DFT results

YIrZn (P31m)
functional: HSE12
N(E) within ~0.4 eV of E$_F$: 0.355 states/eV per atom

Ba$_8$Bi$_5$Te (I$\bar{4}$), neutral Te$_{Bi}$ defect (site 2 of 2), calculated in a cell of 28 atoms
functional: DFT (r2SCAN)
remark: doubtful: the average over energy may be far from the value at the Fermi level itself, and can even change the other way
N(E) within ~0.4 eV of E$_F$: 0.574 states/eV per atom

double perovskite CuIrO$_6$Sr$_2$
functional: MVS
remark: not the ground state; doubtful
N(E) within ~0.4 eV of E$_F$: 0.156 states/eV per atom
near-E$_F$ spin polarization: 54.13 %
largest single-site spin moment (m$_{max}$): 1.532 Bohr magnetons

ordered Sr$_{0.5}$Ca$_{0.5}$Si$_2$ (I$\bar{4}$m2), Na$_{Ca}$ defect, 1 of 5 replaced
functional: hybrid DFT (HSE06)
N(E) within ~0.4 eV of E$_F$: 0.259 states/eV per atom

Al$_4$As$_4$GaInN$_2$ (Cm)
functional: DFT (PBEsol)
N(E) within ~0.4 eV of E$_F$: 0.150 states/eV per atom

Ir$_3$S$_8$ (R$\bar{3}$), Se$_{S}$ defect (4-fold site), 1 of 24 replaced
functional: hybrid DFT (HSE06)
remark: doubtful: the cells may differ in a second way, such as a distortion that only some of them made, so their differences needn't come from the stated change
N(E) within ~0.4 eV of E$_F$: 0.115 states/eV per atom

Ge$_2$SSe$_3$Y$_6$ (P$\bar{1}$), neutral Vac$_{Y}$ defect (next to 3 Ge and 3 Se), calculated in a cell of 36 atoms
functional: r2SCAN-L
N(E) within ~0.4 eV of E$_F$: 0.259 states/eV per atom

Ag$_2$AuCa$_4$In (R$\bar{3}$m), Ga$_{Au}$ defect, 1 of 4 replaced
functional: hybrid DFT (HSE06)
N(E) within ~0.4 eV of E$_F$: 0.470 states/eV per atom

Fe$_3$Ni$_7$PdPt (Pmm2), neutral Vac$_{Pt}$ defect, calculated in a cell of 48 atoms
functional: DFT (r2SCAN)
N(E) within ~0.4 eV of E$_F$: 0.601 states/eV per atom
near-E$_F$ spin polarization: -54.89 %
M$_{tot}$ per cell: 62.14 Bohr magnetons
largest single-site spin moment (m$_{max}$): 3.348 Bohr magnetons

N$_6$Nb$_5$Zr (P$\bar{6}$m2), neutral Vac$_{Nb}$ defect (site 3 of 3), calculated in a cell of 48 atoms
functional: v2-sregTM
N(E) within ~0.4 eV of E$_F$: 0.293 states/eV per atom

EuHgS$_4$Sn (Ama2), neutral Sn$_{Hg}$ defect, calculated in a cell of 28 atoms
functional: hybrid DFT (HSE06)
N(E) within ~0.4 eV of E$_F$: 0.030 states/eV per atom
near-E$_F$ spin polarization: 82.92 %
M$_{tot}$ per cell: 28 Bohr magnetons
largest single-site spin moment (m$_{max}$): 6.920 Bohr magnetons

Mn2Pd9Al (P4/mmm), neutral Pd vacancy (site 3 of 4), 48-atom cell
functional: DFT (PBEsol)
N(E) within ~0.4 eV of E$_F$: 0.844 states/eV per atom
near-E$_F$ spin polarization: 8.51 %
M$_{tot}$ per cell: 33.94 Bohr magnetons
largest single-site spin moment (m$_{max}$): 3.892 Bohr magnetons

Ba$_2$CoGa$_4$Ni (P$\bar{1}$)
functional: DFT (r2SCAN)
N(E) within ~0.4 eV of E$_F$: 0.648 states/eV per atom
alloy formation enthalpy from the Cmcm parent compounds BaNiGa$_2$ and BaCoGa$_2$: -1.202 meV atom⁻¹

Bi$_2$In$_2$Sn (C2/m), Mg$_{In}$ defect (2-fold site), 1 of 12 replaced
functional: optB88-vdW
remark: doubtful
N(E) within ~0.4 eV of E$_F$: 0.460 states/eV per atom

B11 AuTi (P4/nmm), Cd$_{Au}$ defect, 1 of 16 replaced
functional: MS0
N(E) within ~0.4 eV of E$_F$: 0.519 states/eV per atom

ordered Ta$_{0.5}$Nb$_{0.5}$Sn$_2$ (I4/mcm), As$_{Sn}$ defect, 1 of 16 replaced
functional: DFT (r2SCAN)
N(E) within ~0.4 eV of E$_F$: 0.511 states/eV per atom

VSn2TaSe8 (P2/m)
functional: rev-vdW-DF2
N(E) within ~0.4 eV of E$_F$: 0.545 states/eV per atom
near-E$_F$ spin polarization: 15.86 %
largest single-site spin moment (m$_{max}$): 0.500 Bohr magnetons

PbTe$_3$ (P4/nmm), P$_{Te}$ defect (next to 6 Te), 1 of 24 replaced
functional: mBEEF
remark: doubtful
N(E) within ~0.4 eV of E$_F$: 0.404 states/eV per atom

CuHf$_4$Pd (P4/mmm), neutral Vac$_{Pd}$ defect, calculated in a cell of 54 atoms
functional: DFT (PBEsol)
N(E) within ~0.4 eV of E$_F$: 0.645 states/eV per atom

CrCo3 (Pm-3m)
functional: rev-vdW-DF2
N(E) within ~0.4 eV of E$_F$: 1.333 states/eV per atom
near-E$_F$ spin polarization: -25.01 %
largest single-site spin moment (m$_{max}$): 0.934 Bohr magnetons

NTi$_6$ (P$\bar{3}$1m)
functional: DFT-LDA
N(E) within ~0.4 eV of E$_F$: 1.008 states/eV per atom

Ni$_3$Sn (P6$_3$/mmc)
functional: r2SCAN+SOC
N(E) within ~0.4 eV of E$_F$: 0.802 states/eV per atom

NbPt$_2$Ru (P4/mmm), Ir$_{Ru}$ defect, 1 of 8 replaced
functional: HSE12
N(E) within ~0.4 eV of E$_F$: 0.416 states/eV per atom

SbSrY (I4/mmm)
functional: hybrid DFT (HSE06)
N(E) within ~0.4 eV of E$_F$: 0.749 states/eV per atom

Ta5Nb2MoC8 (C2/m), Sc substituting for Ta (site 1 of 4), 1 in 10
functional: HISS
N(E) within ~0.4 eV of E$_F$: 0.254 states/eV per atom

AlO$_6$ScV$_2$ (R3), neutral Va$_{O}$ defect (site 2 of 2), calculated in a cell of 40 atoms
functional: DFT (r2SCAN)
remark: doubtful: the cells may differ in a second way, such as a distortion that only some of them made, so their differences needn't come from the stated change
N(E) within ~0.4 eV of E$_F$: 0.230 states/eV per atom
largest single-site spin moment (m$_{max}$): 1.846 Bohr magnetons

AgCuInMg (F$\bar{4}$3m), Ga$_{In}$ defect, 1 of 8 replaced
functional: TM
N(E) within ~0.4 eV of E$_F$: 0.229 states/eV per atom

Al$_3$HfNi$_4$ (P4/mmm)
functional: DFT (PBEsol)
N(E) within ~0.4 eV of E$_F$: 0.529 states/eV per atom

SrNiSiN (P4/nmm), C substituting for N, 1 in 8
functional: DFT (r2SCAN)
N(E) within ~0.4 eV of E$_F$: 0.340 states/eV per atom

Ag$_3$Te (Pm$\bar{3}$m), Pb$_{Ag}$ defect, 1 of 24 replaced
functional: HSE03
N(E) within ~0.4 eV of E$_F$: 0.184 states/eV per atom

TaMoRh3Co3 (P-6m2), neutral Mo-on-Co antisite, 24-atom cell
functional: DFT (r2SCAN)
N(E) within ~0.4 eV of E$_F$: 0.724 states/eV per atom
near-E$_F$ spin polarization: -23.50 %
M$_{tot}$ per cell: 9.657 Bohr magnetons
largest single-site spin moment (m$_{max}$): 1.457 Bohr magnetons

Pt7Cu (Fm-3m), Hf substituting for Cu, 1 in 4
functional: AM05
remark: doubtful
N(E) within ~0.4 eV of E$_F$: 1.090 states/eV per atom